We ran HSE06 on r²SCAN geometries on an O atom (bonded to 1 In and 3 Zn; 3.40 Å from the defect) at interstitial H (charge -1; as a hydroxyl; nearest metals Zn at 2.4 Å, Zn at 2.5 Å, Zn at 2.5 Å, Zn at 2.5 Å and In at 3.1 Å) in a-In-Zn-O (cation ratio In:Zn = 1:2) (remark: such values missed their lab check; a learned potential made the glass; it may ionize in a larger cell; metals trap two of the electrons, and in HSE06 such forms are almost never as stable as charge +1; includes a lasting rearrangement of the glass) and found that its electric quadrupole coupling constant C_Q of the O-17 nucleus is 1.90 MHz.
When an O atom (of a hydroxyl; neighbours Zn at 1.91 Å (which has 4 O), Zn at 1.99 Å (4 O), Ga at 2.35 Å (5 O); H at 0.993 Å; 0.99 Å from the defect) at interstitial H (charge +1; as a hydroxyl; nearest metals Zn at 2.2 Å, Zn at 2.5 Å, Ga at 2.7 Å, Zn at 2.7 Å and Ga at 2.8 Å) in a-Ga-Zn-O (cation ratio Ga:Zn = 1:1) is calculated with DFT (r2SCAN) (remark: such values missed their lab check; a learned potential made the glass; includes a lasting rearrangement of the glass; the sign means little, as η is near 1), the electric quadrupole coupling constant C_Q of the O-17 nucleus is -4.31 MHz and the quadrupole asymmetry parameter η is 0.89.
We ran LAK on r²SCAN geometries on an O atom (bonded to 2 In and 1 Zn; 1.64 Å from the defect) at interstitial H (charge +1; as a hydroxyl; nearest metals In at 2.5 Å, In at 2.6 Å, In at 2.7 Å, In at 2.8 Å and Zn at 2.9 Å) in a-In-Zn-O (cation ratio In:Zn = 5:1) (remark: such values missed their lab check; a learned potential made the glass; the sign means little, as η is near 1) and found that its electric quadrupole coupling constant C_Q of the O-17 nucleus is 2.92 MHz.
We ran DFT (r2SCAN) on an O atom (bonded to 1 In, 2 Ga and 1 Zn; to 1 In and 2 Ga without the defect; 3.35 Å from the defect) at an O vacancy (charge 0; the missing O was bonded to 1 In and 2 Zn; nearest metals Zn at 1.8 Å, In at 1.8 Å, Zn at 1.8 Å, In at 3.4 Å and In at 3.4 Å) in a-InGaZnO (In:Ga:Zn = 1:3:2) (remark: such values missed their lab check; a learned potential made the glass) and found that its electric quadrupole coupling constant C_Q of the O-17 nucleus is -3.30 MHz and its quadrupole asymmetry parameter η is 0.20.